the reaction Ti(NH2)Br* → Ti(NH2)* + Br* on N/Ti-terminated TiN(100); harmonic transition-state theory on RPBE//rev-vdW-DF2; 200 °C forward rate constant, log10(k/s⁻¹): -2.4; 300 °C forward rate constant, log10(k/s⁻¹): 0.2; 400 °C forward rate constant, log10(k/s⁻¹): 2.1; log10(k<sub>rev</sub>/s⁻¹) at 300 °C, per site at unit coverages: 12.4
tetragonal (P42/nmc) Hf<sub>0.5</sub>Zr<sub>0.5</sub>O<sub>2</sub> doped with 6.25 at.% C (cation basis), stress-free, one quasi-random Hf15Zr15C2O64 cell; HSE06 on r²SCAN+rVV10 geometries (remark: not checked against measurements; the tetragonal cell is distorted, and is tetragonal only on average); HOMO energy relative to the polar Pca2_1 phase, anion-aligned: -0.20 eV; conduction-band offset relative to the polar Pca21 phase (anion-aligned): 0.09 eV